Calculated properties

Task: estimate the optB88-vdW//rev-vdW-DF2 result for the reaction NH2* + O* → NH* + OH* on Al/Ir-terminated IrAl(110) (remark: not checked against measurements).
Answer: reaction energy at infinite separation of the adsorbed species 0.22 eV

Task: estimate the optB88-vdW//r2SCAN+rVV10 result for the reaction NH2* + iPrOH → OiPr* + NH3 (iPrOH = isopropanol) on amorphous Si3N4 with 4.3 NH2 and 4.3 NH per nm² (1.16 nm² cell) (remark: not checked against measurements; its edge-sharing tetrahedra may be unusually reactive; one patch of a glass that a learned potential made; the slab has a lower form).
Answer: ΔE$_{rxn}$ (separated reactants → adsorbed products) -1.32 eV, overall energy change of reaction from isolated reactants to isolated products -0.79 eV and reaction energy for desorption of the gaseous product 0.53 eV

Q: What does r2SCAN+rVV10 give for the reaction Si(nBu)(OH)3 → C4H11O3Si* + H* (by O-H scission; Si(nBu)(OH)3 = butyltrihydroxysilane) on bare W(110) (1.13 nm² cell) (remark: not checked against measurements)?
A: The ΔE$_{rxn}$ (separated reactants → adsorbed products, surface annealed) is -3.48 eV.

Q: What does optB88-vdW//rev-vdW-DF2 give for the reaction Mo(Cp)* + H* → Mo* + CpH* on Si-terminated Mo3Si(110) (remark: this method puts whole depositions too far uphill)?
A: The reaction energy at infinite separation of the adsorbed species is 1.72 eV.

Q: What does RPBE//rev-vdW-DF2 give for the bond scission of adsorbed CH$_4$ that gives CH$_3$* and H* on iridium (211) (remark: not checked against measurements)?
A: The reaction energy at infinite separation of the adsorbed species is -0.62 eV.

Q: What does r2SCAN+rVV10//rev-vdW-DF2 give for the reaction Ni(iPr-dad)* → Ni* + iPr-dad* on Ni/Si-terminated NiSi(111) (iPr-dad: 1,4-diisopropyl-1,4-diazabutadiene) (remark: this method puts whole depositions too far uphill; the surface itself rearranges)?
A: The reaction energy at infinite separation of the adsorbed species is -0.65 eV.

Task: estimate the HSE06-D3(BJ)//r2SCAN+rVV10 with a ωB97M-V cluster correction result for the etch step (*Ge)GeCl3 → *GeCl + GeCl2(g) (GeCl2 leaving; once the site has reacted with 2 Cl2) on Si0.5Ge0.5(100)-(2×1), with one Cl on each dimer atom (at a site where one Ge atom starts bonded to Cl at 2.17, Cl at 2.17, Cl at 2.18, Ge at 2.57 Å, 1.22 nm² cell) (remark: r2SCAN+rVV10 missed its lab check on desorption; includes the strain of a crowded layer; one random arrangement of the alloy).
Answer: ΔE to the separated products 0.21 eV and desorption energy of the gaseous reaction product 0.52 eV

Q: What does optB88-vdW//rev-vdW-DF2 give for the elementary step Mo(cyclo[CCHCHCHCHCH])(C$_6$H$_6$)(ads) → Mo(C$_6$H$_6$)(ads) + cyclo[CCHCHCHCHCH](ads) on the Mo(110) surface (remark: this method puts whole depositions too far uphill)?
A: The reaction energy at infinite separation of the adsorbed species is 0.34 eV.

Task: estimate the HSE06-D3(BJ)//r2SCAN+rVV10 result for the reaction O-H* + HfCl4 → O-HfCl3* + HCl at a full inhibitor layer of hexanethiol (bound by HexSH + OH* → C6H13S* + H2O; 4.2 per nm²) on non-crystalline HfO$_2$ with 6.7 surface OH groups per square nanometer (1.19 nm² cell) (remark: not checked against measurements; one patch of a glass that a learned potential made; the separated products may be too high).
Answer: overall energy change of reaction from isolated reactants to isolated products -0.11 eV

Task: estimate the RPBE//rev-vdW-DF2 result for the reaction MoO(NH3)Cl2* → MoO(HCl)(NH2)Cl* on Mo/N-terminated β-Mo2N(001) (remark: this method puts whole depositions too far uphill).
Answer: reaction energy at infinite separation of the adsorbed species 1.39 eV

Task: estimate the PBE0-D3(BJ) on r2SCAN+rVV10 geometries result for the reaction Si-N + HBr → Si-Br + H-N of one molecule with one Si-N bond in hydrogenated amorphous silicon carbonitride (SiCN:H) with 39% H (modelled as Si36N22C28H54) (lowest found in a search over such bonds) (remark: the same calculation in r2SCAN+rVV10 missed its lab check on reaction energies; the glass is a bond-switching model).
Answer: E(product) − E(empty glass) − E(free molecule) -1.72 eV

Q: What does rev-vdW-DF2 give for the NH$_3$* + Br* reaction yielding NH$_2$* + HBr* on the Si-terminated (021) face of TiSi$_2$ in the C49 structure (axis convention a < c < b) (remark: not checked against measurements)?
A: The reaction energy at infinite separation of the adsorbed species is 0.71 eV.

Q: What does r2SCAN+rVV10//rev-vdW-DF2 give for the reaction CCHCHCHCCH2CH2CHO* + O* → CCHCHCHCCH2CH2CO* + OH* on Rh(111) (remark: not checked against measurements; the slab's lower magnetic state isn't used)?
A: The reaction energy at infinite separation of the adsorbed species is -0.44 eV.

Q: What does optB88-vdW//rev-vdW-DF2 give for the CH$_3$NCH* ⟶ CH$_2$NCH* + H* dissociation on the mixed Ru/Si-terminated (110) facet of RuSi (CsCl type) (remark: not checked against measurements)?
A: The reaction energy at infinite separation of the adsorbed species is 0.73 eV.

Q: What does optB88-vdW//r2SCAN+rVV10 give for the reaction MoO2Br2 → MoO2Br* + Br* on amorphous Al2O3 with 7.2 OH per nm² (1.11 nm² cell) (remark: not checked against measurements; one patch of a glass that a learned potential made; other bonds change too; the slab has a lower form)?
A: The ΔE$_{rxn}$ (separated reactants → adsorbed products, surface annealed) is -1.39 eV.

Task: estimate the r2SCAN+rVV10//rev-vdW-DF2 result for the reaction CHC* → C2* + H* on Si-terminated hexagonal MoSi2(10-11) (remark: not checked against measurements).
Answer: reaction energy at infinite separation of the adsorbed species 1.03 eV